| Crystal | System | Theory | Remark | log₁₀ of the uptake-rate ratio of TiN(100) to SiO2 at 250 °C | log₁₀ of the uptake-rate ratio of TiN(100) to SiO2 at 400 °C | log₁₀ of the uptake-rate ratio of TiN(100) to SiO2 at 550 °C |
|---|---|---|---|---|---|---|
| clean TiN(100) versus amorphous SiO2 with a surface OH density of 4.1 per nm² | initial uptake of MoOF4 after the inhibitor aniline (100 Pa; a full layer wherever it stays), 10 Pa precursor partial pressure | transition-state theory on r2SCAN+rVV10 (no better than guessing on published processes) | this method missed its lab check on sticking probabilities; first steps on ideal surfaces, not a film's selectivity; one patch of a glass that a learned potential made; the slab has a lower form; this approach missed its lab check on selectivity; uptake on TiN(100) is rough | -9.0 | -7.4 | -6.0 |